Computed values

According to HSE06 ΔSCF on r2SCAN+rVV10 geometries, a surface Al atom (bonded to 3 N, and to Cl of the adsorbate; 0.1 Å below the adsorbate-free surface's top heavy atom; one of 2 alike) beside intact adsorbed SiH2Cl2 on pristine AlN (10-10) facet (coverage 1.08 × 10¹⁴ cm⁻²) (remark: its lab check passed, but had no case like this; at best metastable, as a reacted form is lower) has a XPS chemical shift of Al 2p3/2 from the substrate component of 0.80 eV.
At the harmonic transition-state theory on rev-vdW-DF2 level, the reaction NiO(EtCp)* → NiO* + (EtCp)* on Ni(111) (remark: this method missed its lab check on barriers; the saddle has no imaginary mode on a rigid slab; close to its periodic image, so may depend on the cell's size; DFT didn't follow the whole path) shows a log10 k_fwd (s⁻¹) at 200 °C of 7.4, a log10 k_fwd (s⁻¹) at 300 °C of 8.3, a log10 k_fwd (s⁻¹) at 400 °C of 8.9 and a common logarithm of the rate constant of the back reaction in s⁻¹ per site, at 300 °C and unit coverages of 9.8.
At the transition-state theory on optB88-vdW//r2SCAN+rVV10 level, the reaction N-H* + MoO2Cl2 → N-MoO2Cl* + HCl at a full inhibitor layer of hexafluoroacetylacetone (enol) (bound by Hhfac + NH2* → C5HO2F6* + NH3; 1.7 per nm²), less one molecule per cell, on a-Si3N4 with 4.3 NH2/nm² and 4.3 NH/nm² (lateral cell area 1.16 nm², under 10 Pa of gas) (remark: not checked against measurements; from a constrained structure, not a true saddle; its edge-sharing tetrahedra may be unusually reactive; one patch of a glass that a learned potential made; the slab has a lower form; with estimated vibrations) shows a lg(r_net / s⁻¹) per site, competing pathways excluded, T = 250 °C of 0.4, a lg(r_net / s⁻¹) per site, competing pathways excluded, T = 400 °C of 0.2 and a lg(r_net / s⁻¹) per site, competing pathways excluded, T = 550 °C of 0.2.
According to transition-state theory on rev-vdW-DF2//r2SCAN+rVV10, tetrakis(ethylmethylamido)hafnium adsorbed on a full inhibitor layer of aniline (bound by aniline + OH* → C6H6N* + H2O; 4.2 per nm²) on a-HfO2 slab with 6.7 surface OH per nm² (lateral cell area 1.19 nm², under 10 Pa of gas) (remark: not checked against measurements; crowded by its periodic images; one patch of a glass that a learned potential made; with estimated vibrations) has a log10 θeq of the intact molecule at 250 °C, neglecting reactions of -10.4.
At the ωB97M-V//ωB97X-D3(BJ) level, the reactant complex of the gas-phase oxygen transfer Ir(acac)(CO) + N2O → IrO(acac)(CO) + N2 (singlet; acac: acetylacetonate) (remark: not checked against measurements; strong spin-orbit coupling is left out) shows an enthalpy minus the summed enthalpies of the isolated reactants, all at 298 K of -89.0 kJ mol⁻¹.
At the scalar-relativistic Hartree-Fock level, an isolated neutral Te–Au atom pair (zero of energy at infinitely separated atoms, lowest electronic state obtained) (remark: not checked against measurements) shows a two-body interaction energy at 1.5 Å separation of 38.47 eV, a two-body interaction energy at 1.6 Å separation of 24.53 eV, a two-body interaction energy at 1.8 Å separation of 9.374 eV, a two-body interaction energy at 2 Å separation of 2.850 eV, a two-body interaction energy at 2.2 Å separation of 0.154 eV and a two-body interaction energy at 2.4 Å separation of -0.807 eV.
At the rev-vdW-DF2//r2SCAN+rVV10 level, the reaction O-WF5* + SiH4 → O-WHF4* + SiH3F (ligand swap with a co-reactant; following O-H* + WF6 → O-WF5* + HF; the grafted W is bonded to one O of the surface) on silanol-terminated SiO2(101) in the α-cristobalite structure, αOH = 4.9 OH/nm² (single silanols only) (1.63 nm² surface cell) (remark: not checked against measurements) shows an energy barrier measured from the adsorbed state of 1.05 eV, an apparent barrier referenced to separated reactants of 0.82 eV, a reverse activation energy from the adsorbed products of 0.53 eV and an overall energy barrier including desorption (largest rise from any state to a later one) of 1.05 eV.
At the harmonic transition-state theory on optB88-vdW//rev-vdW-DF2 level, the dissociation of adsorbed SiBr into adsorbed Br and Si atoms on the Si-terminated (111) surface of C54-TiSi2 (remark: the same calculation in rev-vdW-DF2 missed its lab check on barriers; the surface itself rearranges) shows a common logarithm of the rate constant of the back reaction in s⁻¹ per site, at 300 °C and unit coverages of 9.9.
At the transition-state theory on optB88-vdW//r2SCAN+rVV10 level, MoF6 adsorbed on a full inhibitor layer of bis(dimethylamino)dimethylsilane (bound by SiMe2(NMe2)2 → SiC4H12N* + C2H6N*; 1.3 per nm²), less one molecule per cell, on bare W(110) surface (lateral cell area 1.48 nm², under 10 Pa of gas) (remark: not checked against measurements; with estimated vibrations) shows a log10 θeq of the intact molecule at 400 °C, neglecting reactions of 0.0.
According to HSE06 on r2SCAN geometries, an O atom (bonded to 1 In, 1 Ga and 1 Zn at 1.80 to 2.07 Å) in amorphous multicomponent oxide with In, Ga and Zn cations in a mole ratio of 2:1:1 (quenched sample no. 1, free of defects) (remark: such values missed their lab check; a learned potential made the glass; the sign means little, as η is near 1) has a NQCC C_Q for ¹⁷O of 4.38 MHz.
At the HISS level, a substitutional Al impurity paired with a substitutional Au impurity in diamond cubic elemental silicon (total spin moment of 1 μB in the -1 charge state and 0 μB in the -2 charge state) (remark: such values missed their lab check) shows a vertical PL energy, conduction band electron captured by the defect at q = -1 of 0.08 eV, a vertical excitation energy from the defect level to the CBM, initial charge state -2 of 0.39 eV, a vertical emission energy for radiative capture of a hole by the defect in charge state -2 of 1.03 eV and a vertical optical transition energy for hole ionization at q = -1 of 1.34 eV.
At the PBEsol on HSE06 geometries level, a Hf substitutional on Al in corundum (aluminum(III) oxide) (charge 0, spin 1/2, about C3 symmetry, nucleus: Al with 6 O at 1.84 to 1.97 Å, 3.62 Å from the atom with the most spin, mean of 3 alike) (remark: the isotropic part lacks core polarization) shows an isotropic ²⁷Al HFCC of 11.1 MHz and a ²⁷Al dipolar hyperfine coupling b (A∥ = a_iso + 2b) of 0.27 MHz.
At the scalar-relativistic ωB97M-V level, an isolated neutral S–Mo atom pair (unrestricted formalism, lowest electronic state obtained) (remark: unlike r2SCAN's) shows a net number of unpaired spins at a separation of 1.4 Å of 2, a net number of unpaired spins at a separation of 1.5 Å of 2, a net number of unpaired spins at a separation of 1.6 Å of 2 and a net number of unpaired spins at a separation of 1.8 Å of 2.
According to r2SCAN with a full core hole, an O atom (neighbours Zn at 1.96 Å (which has 4 O), Zn at 1.97 Å (4 O), Zn at 1.98 Å (4 O), Zn at 2.01 Å (4 O)) in amorphous multicomponent oxide with In, Ga and Zn cations in a mole ratio of 3:1:2 (defect-free cell from quench 3, reconstructed into a lower-energy geometry, 1 eV spectral smearing, energy scale anchored to the experimental peak of ZnO) (remark: not checked against measurements; a learned potential made the glass) has an O K-edge σ_abs at peak 1 of 2 of 1.28 Mb and a σ_peak (O K-edge, 2nd of 2 peaks) of 0.55 Mb.
At the r2SCAN + T-matrix level, an O substitutional on C in 3C-carborundum (in the q = +2 charge state) (remark: not checked against measurements; the defect's scattering is probably a little low; a weak resonance can come from the cell's size) shows a ν_res for phonon scattering of 6.0 THz.
At the LAK on r2SCAN geometries level, a Zn atom (bonded to 4 O; 3.60 Å from the defect) at an O vacancy holding one H (charge -1; as H on metal; the missing O was bonded to 2 Ga and 1 Zn; nearest metals Ga at 1.8 Å, Zn at 2.0 Å, Ga at 2.8 Å, Zn at 3.1 Å and Zn at 3.6 Å) in amorphous InGaZnO4 of low density (5.24 g/cm³) (remark: such values missed their lab check; a learned potential made the glass; it may ionize in a larger cell; metals trap two of the electrons, and in HSE06 such forms are almost never as stable as charge +1) shows a C_Q(⁶⁷Zn) of 20.2 MHz.